{"compound": "interstitial H in amorphous In-Ga-Sn-Zn oxide (In:Ga:Sn:Zn = 2:1:1:2)", "system": "charge state -1, H bonded to Ga (1.59 Å) and Sn (1.91 Å), closest O 2.28 Å away from H", "method": "DFT (r2SCAN)", "remark": "a learned potential made the glass; this method's wavenumbers just missed their lab check", "highest harmonic wavenumber of H [cm-1]": 2028, "Bader charge of H [e]": -0.48}
{"compound": "Mg/Si co-substituted wurtzite AlN with cation-site fractions of 25% Mg and 25% Si", "system": "stress-free, Al₂₄Mg₁₂Si₁₂N₄₈ SQS supercell, one configuration", "method": "hybrid DFT (HSE06)", "remark": "the same calculation in r2SCAN+rVV10 missed its lab check", "optical permittivity perpendicular to c": 4.16, "optical permittivity along c": 4.31}